| Compound | Case | Method | Remark | ε11^S (static, ⊥ c) | Static dielectric constant along c at fixed strain |
|---|---|---|---|---|---|
| wurtzite Al0.67Sc0.33N with B on 8.33% of the cation sites | stress-free, one quasi-random Al28Sc16B4N48 cell | LDA | - | 10.55 | 18.36 |
| wz-GaN with a cation-site Gd concentration of 33.3% | (0001) film, in-plane biaxial strain +2%, a single quasi-random Ga₃₂Gd₁₆N₄₈ configuration | r2SCAN | not checked against measurements | 12.70 | 16.62 |
| wurtzite-type Ga₀.₇₅Sc₀.₂₅N with charge-balanced vacancy concentrations of 2.08% on the cation sublattice and 2.08% on the N sublattice | fully relaxed, single Ga₃₅Sc₁₂N₄₇ SQS | HSE06 | not checked against measurements | 10.07 | 12.14 |
| Mg-Hf co-doped wurtzite GaN with 16.7% Mg and 16.7% Hf on the cation sites | (0001) film, in-plane biaxial strain +2%, a single quasi-random Ga₃₂Mg₈Hf₈N₄₈ configuration | r2SCAN | not checked against measurements | 10.77 | 13.57 |
| wz-Ga₀.₇₅Sc₀.₂₅N with a cation-site La concentration of 12.5% | fully relaxed, single Ga₃₀Sc₁₂La₆N₄₈ SQS | PBEsol | not checked against measurements | 13.51 | 17.52 |
| wz-GaN with a cation-site Y concentration of 16.7% | (0001) film, in-plane biaxial strain 0%, a single quasi-random Ga₄₀Y₈N₄₈ configuration | r2SCAN | not checked against measurements | 10.71 | 12.65 |
| wurtzite GaN with Gd on 25% of the cation sites | stress-free, one quasi-random Ga36Gd12N48 cell | r2SCAN+rVV10 | not checked against measurements | 11.45 | 13.76 |
| wz-ZnO with a cation-site Cd concentration of 4.17% | fully relaxed, single Zn₄₆Cd₂O₄₈ SQS | PBEsol | not checked against measurements | 10.29 | 11.12 |
| wurtzite GaN with Zn on 8.33% of the cation sites and Sn on 8.33% of the cation sites | stress-free, one quasi-random Ga40Zn4Sn4N48 cell | r2SCAN+rVV10 | not checked against measurements | 10.18 | 11.53 |
| wurtzite Al₀.₆₇Sc₀.₃₃N with substitutional Zn on 18.8% of cations, charge-compensated by N vacancies on 6.25% of the N sublattice | fully relaxed, single Al₂₃Sc₁₆Zn₉N₄₅ SQS | LDA | - | 10.06 | 15.51 |
| Ca-Ta co-doped wurtzite AlN with 4.17% Ca and 2.08% Ta on the cation sites | fully relaxed, single Al₄₅Ca₂TaN₄₈ SQS | LDA | - | 8.49 | 10.26 |
| Ca-Ge co-doped wurtzite AlN with 25% Ca and 25% Ge on the cation sites | fully relaxed, single Al₂₄Ca₁₂Ge₁₂N₄₈ SQS | LDA | - | 10.56 | 11.82 |
| wz-Al₀.₇₅Sc₀.₂₅N with a cation-site Y concentration of 2.08% | fully relaxed, single Al₃₅Sc₁₂YN₄₈ SQS | r2SCAN | - | 9.26 | 12.21 |
| Zn-Si co-doped wurtzite Al₀.₆₇Sc₀.₃₃N with 2.08% Zn and 2.08% Si on the cation sites | fully relaxed, single Al₃₀Sc₁₆SiZnN₄₈ SQS | LDA | - | 9.86 | 14.08 |
| (Mg, Hf)-codoped wurtzite AlN (25% and 25% of cation sites, respectively) with alternating doped and undoped basal planes | fully relaxed Al₂₄Mg₁₂Hf₁₂N₄₈ supercell | HSE06 | - | 9.62 | 11.73 |
| Zn-Ge co-doped wurtzite AlN with 4.17% Zn and 4.17% Ge on the cation sites | fully relaxed, single Al₄₄Zn₂Ge₂N₄₈ SQS | HSE06 | - | 7.90 | 9.29 |
| wz-AlN with a cation-site Sc concentration of 33.3% | (0001) film, in-plane biaxial strain -2%, a single quasi-random Al₃₂Sc₁₆N₄₈ configuration | LDA | not checked against measurements | 9.62 | 12.21 |
| wz-Al₀.₆₇Sc₀.₃₃N with a cation-site B concentration of 8.33% | (0001) film, in-plane biaxial strain 0%, a single quasi-random Al₂₈Sc₁₆B₄N₄₈ configuration | r2SCAN+rVV10 | not checked against measurements | 10.11 | 16.86 |
| wurtzite Al0.75Sc0.25N with Ti on 12.5% of the cation sites and compensating vacancies on 4.17% of the cation sites | stress-free, one quasi-random Al28Sc12Ti6N48 cell | PBEsol | - | 11.17 | 23.26 |
| Li-In co-doped wurtzite ZnO with 8.33% Li and 8.33% In on the cation sites | fully relaxed, single Zn₄₀Li₄In₄O₄₈ SQS | PBEsol | not checked against measurements; the gap is narrow, which makes responses unsure | 10.58 | 12.34 |
| wurtzite GaN with Ca on 16.7% of the cation sites and Zr on 16.7% of the cation sites | stress-free, one quasi-random Ga32Ca8Zr8N48 cell | PBEsol | not checked against measurements | 12.26 | 15.21 |
| wurtzite ZnO with Mg on 66.7% of the cation sites | stress-free, one quasi-random Mg32Zn16O48 cell | PBEsol | not checked against measurements | 6.68 | 7.95 |
| wurtzite AlN with Sc on 25% of the cation sites, with the dopants filling whole columns along c | stress-free, Al36Sc12N48 cell | PBEsol | - | 9.64 | 12.54 |
| hexagonal wurtzite Al₀.₇₅Sc₀.₂₅N with a cation-site Mg fraction of 4.17% and an anion-site O fraction of 4.17% | fully relaxed, single Al₃₄Sc₁₂Mg₂N₄₆O₂ SQS | PBEsol | - | 9.56 | 13.00 |
| wz-ZnO with a cation-site Mg concentration of 16.7% | (0001) film, in-plane biaxial strain -1%, a single quasi-random Zn₄₀Mg₈O₄₈ configuration | r2SCAN+rVV10 | not checked against measurements | 7.79 | 8.56 |
| wurtzite AlN with Be on 12.5% of the cation sites and compensating vacancies on 4.17% of the N sites | stress-free, one quasi-random Al42Be6N46 cell | r2SCAN | - | 7.71 | 9.29 |
| wz-AlN with a cation-site La concentration of 8.33% | (0001) film, in-plane biaxial strain -1%, a single quasi-random Al₄₄La₄N₄₈ configuration | LDA | not checked against measurements | 9.73 | 11.66 |
| Be-Ti co-doped wurtzite AlN with 12.5% Be and 12.5% Ti on the cation sites | fully relaxed, single Al₃₆Be₆Ti₆N₄₈ SQS | PBEsol | - | 10.07 | 13.84 |
| wz-GaN with a cation-site Sc concentration of 16.7% | fully relaxed, single Ga₄₀Sc₈N₄₈ SQS | r2SCAN+rVV10 | not checked against measurements | 10.12 | 11.70 |
| Li-Si co-doped wurtzite AlN with 4.17% Li and 8.33% Si on the cation sites | fully relaxed, single Al₄₂Si₄Li₂N₄₈ SQS | r2SCAN+rVV10 | - | 7.90 | 9.34 |
| Mg-Si co-doped wurtzite AlN with 4.17% Mg and 4.17% Si on the cation sites | fully relaxed, single Al₄₄Mg₂Si₂N₄₈ SQS | r2SCAN | - | 7.83 | 9.21 |
| wz-AlN with a cation-site Sc concentration of 27.1% | (0001) film, in-plane biaxial strain 0%, a single quasi-random Al₃₅Sc₁₃N₄₈ configuration | r2SCAN | not checked against measurements | 9.17 | 12.07 |